Simulation summary

compound & case & method & result \\
\hline
[MoOF$_5$(OH)]³⁻ anion in water & pentagonal bipyramidal, doublet & ωB97M-V/SMD//B3LYP-D4 with no outer waters & lowest Mo–F bond order (Wiberg) 0.30; highest Wiberg bond index (WBI) between Mo and F 0.52; WBI(Mo–O$_{oxo}$) 1.48; WBO(Mo–OH) 0.68 \\
[MoF$_6$]⁻ in aqueous solution & octahedral, doublet & ωB97M-V/SMD//B3LYP-D4 with no outer waters & lowest Mo–F bond order (Wiberg) 0.64; highest Wiberg bond index (WBI) between Mo and F 0.70 \\
[MoO$_2$F$_3$(H$_2$O)]⁻ in aqueous solution & distorted octahedral, singlet & ωB97M-V/SMD//B3LYP-D4 with no outer waters & lowest Mo–F bond order (Wiberg) 0.44; highest Wiberg bond index (WBI) between Mo and F 0.56; lowest Mo–oxo Wiberg bond index 1.69; highest Mo–oxo Wiberg bond order 1.75; Wiberg bond index between molybdenum and the aqua ligand 0.15 \\
MoOF$_5$²⁻ ion in water solution & octahedral, doublet & ωB97M-V/SMD//B3LYP-D4 with no outer waters & lowest Mo–F bond order (Wiberg) 0.40; highest Wiberg bond index (WBI) between Mo and F 0.51; WBI(Mo–O$_{oxo}$) 1.84 \\